1. rhombohedral Hf3Sr2N5 (space group R-3m): r2SCAN surface energy of the most stable facet and termination 1.03 J/m2, work function of the most stable termination of the lowest-energy surface 1.57 eV
2. La2Sc2Sn2O (space group I4/mmm): r2SCAN ΔHf -1.58 eV atom⁻¹
3. 2H-VSe2: optB86b-vdW energy barrier for interlayer sliding 1.93 meV/Å^2, interlayer slip barrier (harder-to-shear interface if there are two) 1.93 meV/Å^2
4. orthorhombic V3TaC (space group Pnma): r2SCAN magnetic moment 0.00 Bohr magnetons per atom